## TaMo2Be2 (P4/mbm, tetragonal), (310) facet
r2SCAN results
vacuum work function: 4.23 eV

## TaMnCo4 (F-43m, cubic), (100) facet
r2SCAN results
vacuum work function: 4.27 eV

## Zr5C4O (R-3m, rhombohedral), (0001) facet
r2SCAN results
vacuum work function: 4.02 eV

## A15 Zr3Au, (321) facet
r2SCAN results
vacuum work function: 3.46 eV

## Ti10In3Sb3 (P-62m, hexagonal), (10-11) facet
r2SCAN results
vacuum work function: 3.89 eV

## Sc2MgSi2 (P4/mbm), (211) surface
r2SCAN results
vacuum work function: 3.83 eV

## Hf8C3N2 (C2/m, monoclinic), (111) facet
r2SCAN results
vacuum work function: 3.43 eV

## Tb4RuTe (Pnma, orthorhombic), (100) facet
r2SCAN results
vacuum work function: 2.85 eV

## BaPt5Ge2 (Immm), (100) surface
r2SCAN results
vacuum work function: 4.05 eV

## BaAu2Sn2 (P4/nmm, tetragonal), (100) facet
r2SCAN results
vacuum work function: 3.77 eV

## Nb5Ge4 (Pnma, orthorhombic), (011) facet
PBEsol results
vacuum work function: 4.50 eV

## Y3Pd2 (R-3, rhombohedral), (10-11) facet
r2SCAN+rVV10 results
vacuum work function: 3.30 eV

## VFe3Al2 (P-3m1, trigonal), (11-22) facet
r2SCAN results
vacuum work function: 4.16 eV

## CuAsTe (Pnma, orthorhombic), (010) facet
r2SCAN+rVV10 results
vacuum work function: 5.00 eV

## Hf4ZnN2 (Cmcm, orthorhombic), (130) facet
r2SCAN+rVV10 results
vacuum work function: 3.82 eV

## HfZr5N5 (C2/m), (101) surface
r2SCAN results
vacuum work function: 2.53 eV